DFT results

Task: estimate the rigid-ion Morse (force field) result for ScZn3AlO6 (R3m, no. 160).
Answer: volume 11 Å³/atom

Task: estimate the HSE06 result for LaAu5 (P6/mmm).
Answer: density of states within about 0.2 eV of the Fermi level 0.432 states/eV per atom

Q: What does HSE12s give for TaZrCGe (P-6m2, no. 187) (cell parameters taken from HfZrCGe)?
A: The density of states within about 0.2 eV of the Fermi level is 0.510 states/eV per atom.

Q: What does r2SCAN give for FrBiF6 (R-3, no. 148)?
A: The lattice constant c is 8.347 Å, the density is 5.764 g/cm³ and the mean distance to the nearest neighbour is 2.152 Å.